First-principles data

crystal	system	method	remark	thermochemical threshold energy at 0 K [eV]
gas-phase electron-impact dissociative ionization CF3CH2 + e⁻ → CF3CH⁺ (rearranged) + H + 2e⁻	parent molecule: 2,2,2-trifluoroethyl radical	ωB97M-V//ωB97X-D3(BJ)	not checked against measurements	12.29
the gas-phase dissociative ionization e⁻ + BEt → B⁺ + C2H5 + 2 e⁻	-	ωB97M-V//ωB97X-D3(BJ)	not checked against measurements	12.08
the gas-phase dissociative ionization e⁻ + 1-C6H12 → CH3CH2CHCH2CHCH2 + H⁺ + 2 e⁻	parent molecule: 1-hexene	ωB97M-V//ωB97X-D3(BJ)	-	17.65
reaction SiF2ClI(g) + e⁻ → SiF2Cl⁺(g) + I(g) + 2e⁻	-	CCSD(T)//ωB97X-D3(BJ)	not checked against measurements	11.79
the gas-phase dissociative ionization e⁻ + SrF → Sr + F⁺ + 2 e⁻	-	PBE0-D3(BJ)//ωB97X-D3(BJ)	not checked against measurements	22.96
electron-attachment-induced cleavage of vapor-phase ZrFCl3 into neutral ZrFCl2 and the atomic chlorine anion	-	B2GP-PLYP-D3(BJ)//ωB97X-D3(BJ)	not checked against measurements	1.46
BCl2(AsH3) + Cl⁺ + 2e⁻ channel in the electron ionization of gas-phase BCl3(AsH3)	-	PBE0-D3(BJ)//ωB97X-D3(BJ)	not checked against measurements	17.48
gas-phase dissociative ionization e⁻ + SiMeI → SiMe⁺ + I + 2 e⁻	-	PBE0-D3(BJ)//ωB97X-D3(BJ)	not checked against measurements	10.20
electron-induced heterolytic cleavage VH4 → VH3⁺ + H⁻ with isomerization of the cation in the gas phase	-	CCSD(T)//ωB97X-D3(BJ)	not checked against measurements	7.99
gas-phase dissociative electron attachment e⁻ + NMe2Pr → (CH3)2NCH2CH2 + CH3⁻	parent molecule: N,N-dimethylpropylamine	ωB97M-V//ωB97X-D3(BJ)	not checked against measurements	3.73
gas-phase dissociative electron attachment e⁻ + Ni(OH)(Me-amd) → Ni(Me-amd) + OH⁻	Me-amd: N,N'-dimethylacetamidinato	r2SCAN-D4//ωB97X-D3(BJ)	not checked against measurements	2.50
the gas-phase dissociative ionization e⁻ + RhCp(CO)(PF3) → RhCp(CO)⁺ + PF3 + 2 e⁻	-	ωB97M-V//ωB97X-D3(BJ)	not checked against measurements	9.02
gas-phase dissociative electron attachment e⁻ + BiPh → Bi + Ph⁻	-	ωB97M-V//ωB97X-D3(BJ)	not checked against measurements	1.20
TiOBr + Br⁺ + 2e⁻ channel in the electron ionization of gas-phase TiOBr2	-	PBE0-D3(BJ)//ωB97X-D3(BJ)	not checked against measurements	15.56
gas-phase ion-pair formation e⁻ + HtBu-amd → tBu-amd⁺ (rearranged) + H⁻ + e⁻	parent molecule: N,N'-di-tert-butylacetamidine	r2SCAN-D4//ωB97X-D3(BJ)	not checked against measurements	8.57
polar dissociation of an isolated HfI3 molecule to HfI2⁺ and I⁻ by electron impact	-	PBE0-D3(BJ)//ωB97X-D3(BJ)	not checked against measurements	7.93